First-principles data

Compound & Space group & System & Functional & Remark & Result \\
\hline
organosilicate glass (SiCOH) with 25% of its bridges as Si-CH$_2$-Si (Si$_{32}$C$_{16}$O$_{48}$H$_{32}$ model) & - & one triplet O2 molecule, bottleneck in one amorphous cell, ringed by 7 Si, 1 C and 6 O atoms, centred 2.02 Å from the closest atom of the unperturbed matrix, shortest contact d(O–H) = 2.19 Å & rev-vdW-DF2 on r2SCAN+rVV10 geometries & not checked against measurements; the glass is a bond-switching model; the search can miss sites where the gas takes an electron or reacts & energy barrier for permeation from the gas phase to the highest saddle point on the most favourable path through the glass 0.95 eV; diffusion activation energy E$_D$ (maximum along the most favourable pathway through the glass, measured from the most stable site) 1.19 eV \\
2nd Si-N scission intermediate (Si nitride model cluster: Si(NHSiH$_3$)$_2$F-NHSiH$_3$, etching species: H$_2$PO$_4$⁻, solvent: water) & - & 3 further explicit waters, etchant at 1 mol/L, associative path; at this point: adduct & ωB97M-V/SMD//B3LYP-D4 & - & Si-N Wiberg bond order (bond to the leaving group) 0.42; IAO atomic charge at the Si centre 1.78 e; IAO atomic charge on the departing N atom -0.94 e; Wiberg index of the Si–O bond just formed 0.62 \\
an isolated pair of neutral B and Ga atoms & - & lowest electronic state found, the interaction energy over the bare nuclei's repulsion & scalar-relativistic r2SCAN & not checked against measurements & V(r)/[Z₁Z₂e²/(4πε₀r)] at a separation of 0.1 Å 0.486; V(r)/[Z₁Z₂e²/(4πε₀r)] at a separation of 0.125 Å 0.422; V(r)/[Z₁Z₂e²/(4πε₀r)] at a separation of 0.15 Å 0.366; V(r)/[Z₁Z₂e²/(4πε₀r)] at a separation of 0.2 Å 0.277; V(r)/[Z₁Z₂e²/(4πε₀r)] at a separation of 0.25 Å 0.214; V(r)/[Z₁Z₂e²/(4πε₀r)] at a separation of 0.3 Å 0.170 \\
amorphous SiO$_2$ with 4.1 Si-CH$_3$ groups/nm² & - & O atom (in O4Ru; bonded to Ru, and to C of the surface) of reacted RuO4 (turned into CH3O4Ru (with CH3 from the slab, on Si)), 0.69 nm⁻² coverage & r2SCAN ΔSCF on r2SCAN+rVV10 geometries & not checked against measurements; one small patch, and a learned potential made the glass; other products may be lower; less sure, as electrons probably drifted into a level that the hole pulls down & O 1s core-level shift (CLS) from the line of O bound to Ru in gas-phase RuO$_4$ -1.76 eV; O 1s BE shift due to final-state effects, referenced to O bound to Ru in RuO$_4$ vapor -0.42 eV \\
gaseous Rh(C5Me5)⁺ & - & cation of: (pentamethylcyclopentadienyl)rhodium & ωB97M-V//ωB97X-D3(BJ) & - & ground-state multiplicity 2 \\
wurtzite AlN with B on 20.8% of the cation sites & - & stress-free, one quasi-random Al38B10N48 cell & DFT (LDA) & the same calculation in r2SCAN+rVV10 missed its lab check & k$_t$^2 4.5 % \\
F on O's site in amorphous In-Ga-Zn oxide (In:Ga:Zn = 3:1:2) & - & at an O site originally bonded to In at 2.10 Å, In at 2.18 Å, In at 2.21 Å, In at 2.27 Å & DD-PBE0 & a learned potential made the glass; not checked against measurements; one site in one model; includes a lasting rearrangement of the glass & (1-/1+) charge transition level below the CBM -1.04 eV \\
amorphous indium-gallium oxide (1:5 In:Ga) & - & O atom (bonded to 1 In and 3 Ga; 2.55 Å from the defect) at interstitial H (charge -1; as a hydroxyl; nearest metals Ga at 2.3 Å, Ga at 2.4 Å, In at 2.6 Å, Ga at 2.8 Å and Ga at 3.0 Å) & LAK on r2SCAN geometries & such values missed their lab check; a learned potential made the glass; metals trap two of the electrons, and in HSE06 such forms are almost never as stable as charge +1 & NQCC C_Q for ¹⁷O -2.56 MHz \\
aqueous conversion of [TaO(OH)$_3$(H$_2$O)$_2$] and C$_2$H$_2$O$_4$ into [Ta(C$_2$O$_4$)(OH)$_3$(H$_2$O)] with elimination of 2 H$_2$O & - & ligand, in any protonation state: oxalate & ωB97M-V/SMD//B3LYP-D4 with no outer waters & not checked against measurements, and ωB97M-V/SMD's mean absolute error on binding constants is 8.1 log units & log K$_{eq}$ at 25 °C 13.5; Δ$_r$G⦵(25 °C) -76.8 kJ mol⁻¹ \\
4H-SiC & P63mc & Mn on Si's site, 4H polytype, charge 0, spin 3/2, on the hexagonal site of Si, about C3v symmetry & r2SCAN on HSE06 geometries & may be spin-contaminated & integrated spin density summed over all C sites -0.26 electrons; integrated spin density summed over all Mn sites 3.05 electrons; integrated spin density summed over all Si sites 0.21 electrons \\
1L-MoSSe on 1L-MoSe$_2$ (AbA/CaC, Se-Mo-S bottom to top) & - & stacking order: bottom → top, anions: uppercase, in-plane lattices: strained to match & RPA@PBEsol on r2SCAN+rVV10 geometries & not checked against measurements; sensitive to the layer spacing, which this method didn't relax & total energy referenced to the AbA BcB-stacked structure 0.14 meV per unit cell \\
amorphous InGaZnO$_4$ surface at a coverage of 6.9 OH per nm² & - & Si atom (bonded to 3 H and N, and to O of the surface) of intact adsorbed trisilylamine, 0.86 nm⁻² coverage & r2SCAN ΔSCF on r2SCAN+rVV10 geometries & not checked against measurements; one small patch, and a learned potential made the glass; the surface is metastable, as it has a lower form; at best metastable, as a reacted form is lower & Si 2p3/2 BE shift from the gas-phase SiH$_3$(NSi$_2$H$_6$) value for Si with bonds to 3 H and N -1.38 eV; initial-state part of the Si 2p3/2 shift (relative to Si bonded to 3 H and N in gaseous SiH3(NSi2H6)) -0.15 eV; final-state (screening) part of the Si 2p3/2 shift (relative to Si bonded to 3 H and N in gaseous SiH3(NSi2H6)) -1.23 eV \\
amorphous 1:2:1 indium-gallium-zinc oxide & - & In atom (neighbours O at 2.10, 2.11, 2.12, 2.16 and 2.21 Å; nearest metal Zn at 2.92 Å; 2.45 Å from the defect) at an O vacancy (charge +1; the missing O was bonded to 1 In, 2 Ga and 1 Zn; nearest metals Ga at 1.8 Å, Zn at 2.3 Å, Ga at 2.4 Å, In at 2.5 Å and Ga at 3.6 Å) & HSE06 on r2SCAN geometries & not checked against measurements; a learned potential made the glass; this method's Ga and In couplings were 30 to 70% too small in two measured radicals; the isotropic part lacks core polarization; this form is never the stable one in HSE06 & Fermi contact term for ¹¹⁵In 90.0 MHz; ¹¹⁵In hyperfine interaction along the principal axis of weakest coupling 83.0 MHz; ¹¹⁵In HFCC (intermediate-magnitude principal component) 84.0 MHz; strongest principal hyperfine coupling to the indium-115 nucleus 104 MHz \\
oxidation by aqueous H$_2$O$_2$ of the Ge–H bond in SiGe modeled as a GeH(SiH$_3$)(OH)–H cluster & - & extra explicit H2O: 3, etchant: 1 mol/L, mechanism: one-step oxidation & ωB97M-V/SMD//B3LYP-D4 & this method missed its lab check; probably too high, as this functional overestimates saddles with a long O-O bond & Gibbs energy of activation Δ‡G from separate reactants (T = 25 °C, making Ge–O and H–O, breaking Ge–H and O–O, transferring 4 H) 162.2 kJ mol⁻¹ \\
the reaction TiF2* + H* → TiF* + HF* on Al-terminated Al3Ti(110) & - & - & r2SCAN+rVV10//rev-vdW-DF2 & the same calculation in rev-vdW-DF2 missed its lab check; the saddle is only one stage's, and another may be higher; DFT didn't follow the whole path & E$_a$ relative to separately adsorbed reactants 2.34 eV \\
OH group replacing one S atom in a suspended 1T-HfS$_2$ monolayer & - & - & rev-vdW-DF2 & depends on the cell's size; not checked against measurements & formation energy when neutral (from O2 gas, H2 gas and α-S) -1.79 eV \\